DFT results

amorphous Si45As25Se30; r²SCAN+rVV10 (remark: a learned potential made the glass); material density: 3.552 g/cm3; Young's modulus: 40.3 GPa; average coordination number: 3.14; average nearest-neighbor bond length: 2.359 Å; formation energy per atom: -0.103 eV atom⁻¹